Computed values

When Fr8Hg2AsP3 (Pm, #6) is calculated with DFT-r2SCAN, the energy of mixing from Fr4HgP2 and Fr4HgAs2 in the R-3m structure is 0.433 meV/atom.